crystal; symmetry; case; method; remark; result
ordered Ba1.5Sr0.5HfS4; C2; -; HSE; -; heat of formation -2.04 eV/atom
Ag2AuZr; I-4m2; -; r²SCAN; -; heat of formation -0.22 eV/atom
AuNa4Cl3; Pm-3m; -; r²SCAN; -; "lattice thermal conductivity (κxx + κyy + κzz)/3 at room temperature 1.887 W/(m·K); direction-averaged lattice contribution to the thermal conductivity at room temperature with every element isotopically pure 1.890 W/(m·K)"
BiAg3Se4; P-43m; -; r²SCAN; -; V/N 28.3 Å³/atom
Mg2BaO3; Immm; at 8 GPa; r2SCAN+D3(BJ); -; "lowest optical phonon frequency at Γ (imaginary shown as negative) 133.7 cm⁻¹; mean clamped-ion dielectric constant 3.561; directionally averaged long-wavelength refractive index 1.887"
SiH3I; Cmc2_1; at 4 GPa; MACE-MPA-0+D3(BJ) (machine-learned potential); without LO-TO splitting; highest optical phonon frequency at Γ 2221 cm⁻¹
La4RuIrAg2; Pm; -; r²SCAN; -; V/N 26.7 Å³/atom
SrYAgSe3; C2/m; -; WC; -; calculated electronic band gap 0.76 eV
Ga2SSe2; Imm2; -; GGA-PBEsol; -; θD^el 246.5 K
CdCu2SiSe4; Pmn2_1; [100], [001] shear strain component = +2.25%; PET-OMat-S (machine-learned potential); without LO-TO splitting; highest optical phonon frequency at Γ 391 cm⁻¹
CdAu2GeS2Se2; C2; -; r2SCAN+D3(BJ); -; hole effective mass (harmonic mean over directions) 0.501 mₑ
GaInZnSe2STe; P1; -; HISS; without LO-TO splitting; highest optical phonon frequency at Γ 341 cm⁻¹